MS-B86bl gives Ta6PdGa [Pm-3] a formation energy from the elements of -0.15 eV atom⁻¹.
TM predicts that tetragonal Cu5Hg2Al [I4/mmm] (remark: doubtful: the cell isn't fully relaxed) has a formation energy from the elements of 0.00 eV atom⁻¹.
DFT-HSE06 gives cubic V6WSi [Pm-3] a formation energy from the elements of -0.26 eV atom⁻¹.
DFT (LDA) gives HfFeCo4 [F-43m] (remark: doubtful: it includes the strain energy of another functional's geometry) a formation energy from the elements of -0.20 eV atom⁻¹.
r²SCAN+rVV10 gives rhombohedral Y4PdNi2Zn [R-3m] a formation energy from the elements of -0.47 eV atom⁻¹.
DFT-r2SCAN gives tetragonal Ta5Cr4 [I4/mmm] a formation energy from the elements of 0.15 eV atom⁻¹.
DFT-PBEsol predicts that orthorhombic Ag2CdTiSSe3 [Amm2] has a formation energy from the elements of -0.46 eV atom⁻¹.
SevenNet-l3i5 (machine-learned potential) predicts that orthorhombic SrTaNO2 [Ima2] has a formation energy from the elements of -2.41 eV atom⁻¹.
DFT-PBEsol gives UAg2Si2 [I4/mmm] a formation energy from the elements of -0.08 eV atom⁻¹.
PET-OMat-S (machine-learned potential) gives trigonal Zr2TiTaS8 [P-3m1] (remark: doubtful: it includes the strain energy of another functional's geometry) a formation energy from the elements of -1.32 eV atom⁻¹.
DFT-HSE06 predicts that hexagonal Ti3Ru2In3 [P-62m] (remark: doubtful: it includes the strain energy of another functional's geometry) has a formation energy from the elements of -0.44 eV atom⁻¹.
DFT-r2SCAN predicts that cubic Nb6GaSn [Pm-3] has a formation energy from the elements of -0.21 eV atom⁻¹.
r²SCAN+rVV10 predicts that monoclinic Sn3SSe5 [Cm] (remark: doubtful: it includes the strain energy of another functional's geometry) has a formation energy from the elements of -0.47 eV atom⁻¹.
DFT-PBEsol gives Hf3As4 [C2/m] a formation energy from the elements of -0.83 eV atom⁻¹.
rVV10 predicts that monoclinic PdTaNbTe6 [Cm] has a formation energy from the elements of -0.30 eV atom⁻¹.
MACE-MPA-0 (machine-learned potential) predicts that tetragonal CaOsFeP2 [I-4m2] has a formation energy from the elements of -0.72 eV atom⁻¹.
DFT-PBEsol gives monoclinic Ba2InTe4 [P2_1/m] a formation energy from the elements of -1.12 eV atom⁻¹.
r²SCAN+D3(BJ) gives monoclinic InGaAl4Bi4P2 [Cm] a formation energy from the elements of -0.11 eV atom⁻¹.
WC predicts that Zr4MoN5 [R-3m] (remark: doubtful: it includes the strain energy of another functional's geometry) has a formation energy from the elements of -1.83 eV atom⁻¹.
DFT-PBEsol predicts that monoclinic Co3CuAl2 [Cm] has a formation energy from the elements of -0.19 eV atom⁻¹.
DFT (LDA) predicts that tetragonal NaAlSiO4 [I-4] (ordered, space group I-4, 33% unlike pairs) (remark: doubtful: it includes the strain energy of another functional's geometry) has a formation energy from the elements of -2.94 eV atom⁻¹. In the lab, NaAlSiO4 (carnegieite) shows a formation enthalpy of -2104.3 kJ/mol (298 K).
rev-vdW-DF2 predicts that LiMnI4 [P2/m] has a formation energy from the elements of -0.91 eV atom⁻¹.
DFT-HSE06 predicts that monoclinic CsRbAgBi [P2_1/m] has a formation energy from the elements of -0.39 eV atom⁻¹.
DFT-r2SCAN gives tetragonal MgLaAgSi2 [I-4m2] a formation energy from the elements of -0.52 eV atom⁻¹.
DFT (LDA) gives 3R beta-CuCNS a formation energy from the elements of 0.10 eV atom⁻¹.
DFT-r2SCAN predicts that tetragonal NiAu7 [I4/mmm] (remark: doubtful: it includes the strain energy of another functional's geometry) has a formation energy from the elements of 0.07 eV atom⁻¹.
DFT-r2SCAN predicts that monoclinic ordered Mg0.25Zn0.75Se [Cc] has a formation energy from the elements of -0.99 eV atom⁻¹.
optB88-vdW gives tetragonal Mn2Pt3Al [P4mm] (remark: doubtful: it includes the strain energy of another functional's geometry) a formation energy from the elements of -0.45 eV atom⁻¹.
SCAN+rVV10 predicts that rhombohedral PbHgSSe [R-3m] (remark: doubtful: it includes the strain energy of another functional's geometry) has a formation energy from the elements of -0.32 eV atom⁻¹.
MACE-MPA-0 (machine-learned potential) predicts that AgGaOS [P21/c] has a formation energy from the elements of -0.96 eV atom⁻¹.
RPA@r²SCAN predicts that tetragonal Sc2Cd [I4/mmm] has a formation energy from the elements of -0.19 eV atom⁻¹.
r²SCAN+rVV10 gives trigonal Hf5S3Se6Te [P3m1] a formation energy from the elements of -1.59 eV atom⁻¹.